La2Cu3Si (space group #194), (10-10) face, 14.3 Å thick layer / vdW-DF3-opt1 (remark: doubtful: it includes the strain energy of another functional's geometry) / specific surface energy: 1.2 J/m2
ordered Zr0.5Ti0.5Pd (space group #123) / r²SCAN / density of states within about 0.2 eV of the Fermi energy: 0.814 states/eV per atom / Fermi-surface average of v_F: 4.105 10⁵ m/s
Zr8N2O3 (space group #12), (1 1 0) face, 11.0 Å thick layer / vdW-DF-cx (remark: doubtful: it includes the strain energy of another functional's geometry) / specific surface energy: 2.4 J/m2
bct elemental tin (space group #139), (0 0 1) face, 16.9 Å thick layer / SevenNet-l3i5 (machine-learned potential) / specific surface energy: 0.2 J/m2 [observed: Sn (I41/amd): mean surface energy = 0.685 J/m² (at the melting point)]